polar o-HfO2 co-doped with cation-site La (12.5%) and anion-site F (6.25%), stress-free, one quasi-random Hf28La4O60F4 cell, uniform polarization reversal through the tetragonal structure
functional: r2SCAN+rVV10
remark: the tetragonal structure is distorted
saddle-point volume per cation site: 35.19 Å3
calculated E_gap (at the transition state): 4.75 eV

gas-phase ligand-exchange reaction Co(CH2CHCH2)(CO)3 + AlH3 → CoH(CO)3 + AlH2(CH2CHCH2)
functional: transition-state theory with Eckart tunneling on ωB97M-V//ωB97X-D3(BJ)
remark: not checked against measurements
log10 of the high-pressure-limit rate constant (cm³ molecule⁻¹ s⁻¹) at 100 °C: -19.3
log10 of the high-pressure-limit rate constant (cm³ molecule⁻¹ s⁻¹) at 200 °C: -17.9
log10 of the high-pressure-limit rate constant (cm³ molecule⁻¹ s⁻¹) at 300 °C: -17.0
log10 of the high-pressure-limit rate constant (cm³ molecule⁻¹ s⁻¹) at 400 °C: -16.3

Bi/1H-MoTe2 free-standing monolayer with one Te2 double vacancy, both Te atoms of a column removed (one Bi atom)
functional: RPBE on r2SCAN+rVV10 geometries
remark: not checked against measurements; leaving the opening costs more
out-of-plane migration barrier through the layer from the landing site: 0.85 eV

pristine Ru(0001), reaction Ru(EtCp)2 → C14H17Ru* + H* (by C-H scission; Ru(EtCp)2 = bis(ethylcyclopentadienyl)ruthenium) at a full inhibitor layer of acetylacetone (enol) (bound by Hacac → C5H7O2* + ½ H2; 2.5 per nm²), less one molecule per cell,, 1.57 nm² cell, gas at 10 Pa
functional: transition-state theory on rev-vdW-DF2//r2SCAN+rVV10
remark: not checked against measurements; assumes that the H is carried off; with estimated vibrations
base-10 logarithm of the per-site net rate in s⁻¹ at 150 °C, assuming no competing reactions: 2.9
base-10 logarithm of the per-site net rate in s⁻¹ at 250 °C, assuming no competing reactions: 2.0
base-10 logarithm of the per-site net rate in s⁻¹ at 350 °C, assuming no competing reactions: 1.5

amorphous Al2O3 with 7.2 OH per nm², reaction O-H* + GaCl3 → O-GaCl2* + HCl, 1.11 nm² cell
functional: ωB97M-V//r2SCAN+rVV10
remark: r2SCAN+rVV10 missed its lab check on barriers; one patch of a glass that a learned potential made; other bonds change too; the saddle covers only part of the step; the slab has a lower form
transition-state energy referenced to the reactants at infinite separation: -0.91 eV

HfO2/SiO2 on (001) Si0.5Ge0.5 coherently strained to silicon, model's 2 Si atoms bonded to one Ge, one H, one O and one Si in the Si0.5Ge0.5 in a stack
functional: PBEsol on HSE06 geometries
remark: atoms' shifts narrowly missed their lab check; one small model of the interface; the alloy is an ordered stand-in; the frozen core made Si's shifts 12% too large in test molecules
average Si 2p binding-energy shift in the initial-state approximation, referenced to the mean of the silicon atoms inside the Si0.5Ge0.5: 0.22 eV
minimum Si 2p binding-energy shift in the initial-state approximation, referenced to the mean line inside the Si0.5Ge0.5: 0.19 eV
highest initial-state Si 2p binding-energy shift ΔEB, measured from the mean peak position inside the Si0.5Ge0.5: 0.24 eV

Mo [Im-3m, #229], neutral vacancy
functional: RPBE on r2SCAN geometries
remark: not checked against measurements
energy of formation: 2.79 eV

one N atom replacing one O atom in amorphous In-Ga-Zn oxide (In:Ga:Zn atomic ratio 10:1:1), at an O site originally bonded to In at 2.01 Å, In at 2.12 Å, In at 2.14 Å
functional: HSE06
remark: a learned potential made the glass; not checked against measurements, and a related check on crystals missed; one site in one model
(−1/+1) CTL above the VBM: 1.67 eV

amorphous GaZnO_x (Ga/Zn = 1/1), Ga atom (bonded to 4 O at 1.86 to 1.87 Å), defect-free, quenched sample 2
functional: HSE06 on r2SCAN geometries
remark: such values missed their lab check; a learned potential made the glass
quadrupole interaction constant C_Q of the ⁷¹Ga nucleus: -8.3 MHz

HCO* dissociation to CH* + O* at the (110) surface of tungsten
functional: optB88-vdW//rev-vdW-DF2
remark: not checked against measurements
reaction energy relative to isolated adsorbed species, without coadsorbate interactions: -1.98 eV

Ge•(Si₂Ge) dangling bond near the relaxed Si0.75Ge0.25(001)/SiO2 boundary, 0.9 Å into the Si0.75Ge0.25 from interface 1, Fermi level at the VBM of Si0.75Ge0.25, against H2 molecules
functional: r2SCAN
remark: one site in one model; not checked against measurements
defect formation energy from the H-passivated site, charge state 0: 0.97 eV
defect formation energy from the H-passivated site, charge state -1: 1.23 eV

Mo(CO)6 adsorbed on the clean m-HfO2(-111) surface, coverage 0.76 per nm², intact
functional: ωB97M-V//r2SCAN+rVV10
remark: not checked against measurements
binding energy to the surface (negative if bound): -1.34 eV

SiO2(101) (α-cristobalite, 4.9 single SiOH/nm²), reaction O-H* + MoOCl4 → O-MoCl4(OH)*, 1.63 nm² cell, gas at 10 Pa
functional: transition-state theory on rev-vdW-DF2//r2SCAN+rVV10
remark: this method missed its lab check on sticking probabilities; a higher saddle may lie on the way; the product can fall back, so it assumes a further step that takes 1 s; with estimated vibrations
base-10 logarithm of the per-site net rate in s⁻¹ at 150 °C, assuming no competing reactions: -9.6
base-10 logarithm of the per-site net rate in s⁻¹ at 250 °C, assuming no competing reactions: -10.4
base-10 logarithm of the per-site net rate in s⁻¹ at 350 °C, assuming no competing reactions: -10.9
base-10 logarithm of the per-site net rate in s⁻¹ at 450 °C, assuming no competing reactions: -11.2

LaCl3(OH2) → LaCl3 + H2O (gas phase)
functional: ωB97M-V//ωB97X-D3(BJ)
remark: not checked against measurements
bond dissociation energy (BDE) at 0 K: 1.01 eV

single H atom on freestanding graphene with one C monovacancy, at the transition state for passing through
functional: r2SCAN+rVV10
remark: the spin state depends on the k-mesh
total magnetic moment μ_tot (spin contribution): 1 μ_B

a 2-atom Ir cluster on bare rutile TiO2(110), unreacted with the surface
functional: HSE06+D3(BJ)//r2SCAN+rVV10
remark: the same calculation in r2SCAN+rVV10 missed its lab check; depends on the slab's thickness
energy of the heaped or upright form less the flat-lying form: 1.43 eV

WC-type NbN [P-6m2]
functional: r2SCAN + Boltzmann transport with electron-phonon scattering
remark: this method missed its lab check
phonon-limited electrical resistivity along a at 295 K: 36.7 μΩ·cm
phonon-limited electrical resistivity along c at 295 K: 51.4 μΩ·cm
phonon-limited ρ (295 K, from direction-averaged σ): 40.6 μΩ·cm
electron mean free path λ at 295 K, from the ρλ product and the phonon-limited resistivity: 21.8 nm

amorphous Ga-Zn oxide (Ga:Zn = 1:2), O atom (bonded to 1 Ga and 2 Zn at 1.81 to 1.95 Å) (the higher in coupling of 2 such), defect-free, quenched sample 1
functional: HSE06 on r2SCAN geometries
remark: such values missed their lab check; a learned potential made the glass
C_Q (e²qQ/h) of ¹⁷O: 4.88 MHz

interstitial H in amorphous In-Ga oxide (In:Ga = 1:2), 180-atom sample no. 6
functional: DD-PBE0 + transition-state theory with r2SCAN prefactors
remark: a learned potential made the glass; the activation energy is too high, to judge by measurements
log D (base 10, D in cm²/s) for the +1 charge state at 100 °C: -17.6
log D (base 10, D in cm²/s) for the +1 charge state at 200 °C: -14.2
log D (base 10, D in cm²/s) for the +1 charge state at 300 °C: -11.9
log D (base 10, D in cm²/s) for the +1 charge state at 400 °C: -10.4

adsorbate-free In0.25Ga0.75N(10-10), reaction NH3(g) → NH2* + H* (dissociative adsorption; NH2 goes to the Ga atom and H to the N atom) at two bonded surface atoms (bare Ga and bare N), 1.39 nm² cell
functional: r2SCAN+rVV10
remark: not checked against measurements; one random arrangement of the alloy
E_ads before reaction (negative = bound): -1.62 eV
reaction energy with the separated reactants as the zero of energy, to the product: -2.01 eV

SiI4/Ge(100)-p(2×2), clean surface with buckled dimers, coverage 0.78 per nm², reacted: split into SiI2 (on Ge) and 2 × I (on Ge), 2 I-Si bonds opened
functional: ωB97M-V//r2SCAN+rVV10
remark: the same calculation in r2SCAN+rVV10 missed its lab check; other products may be lower
reaction energy for chemisorption from the gas, with reaction at the surface (negative = exothermic): -3.16 eV

Au + Tl system (two neutral atoms in free space), lowest electronic state found, head-on collision, by centre-of-mass energy
functional: scalar-relativistic MP2
remark: not checked against measurements; lacks spin-orbit coupling, which matters here
closest-approach distance at 1 eV: 2.019 Å
closest-approach distance at 3 eV: 1.944 Å
closest-approach distance at 10 eV: 1.790 Å
closest-approach distance at 30 eV: 1.587 Å
closest-approach distance at 100 eV: 1.317 Å

wurtzite Al0.67Sc0.33N co-doped with Zn (8.33% of cation sites) and Hf (8.33% of cation sites), stress-free, one quasi-random Al24Sc16Hf4Zn4N48 cell
functional: r2SCAN+rVV10
effective coordination number of Zn: 3.9
mean bond length around Zn: 2.056 Å
effective coordination number of N: 3.8
mean bond length around N: 1.972 Å

gas-phase dissociative ionization e⁻ + SiMe3(SMe) → SiMe3⁺ + SMe + 2 e⁻
functional: B2GP-PLYP-D3(BJ)//ωB97X-D3(BJ)
remark: not checked against measurements
thermochemical threshold Eth(0 K): 9.97 eV